Calculated properties

1. Sn on Zn's site with added H near the interface of amorphous Al2O3 on amorphous InGaZn4O7, 6.8 Å into the amorphous InGaZn4O7 from interface 1: TASK (remark: one site in one model; shallow levels aren't counted) stable charge with the Fermi level at the VBM of amorphous InGaZn4O7 3 e, stable charge with the Fermi level at the CBM of amorphous InGaZn4O7 1 e